Simulation summary

formula & space group & system & method & result \\
\hline
ordered YSi₁.₅Ge₁.₅ & C2/m & 2/2 superlattice & HSE & heat of formation -0.42 eV/atom \\
SrIrO3 & Cmcm & - & GGA-PBEsol & net spin moment 0.02 μB per atom \\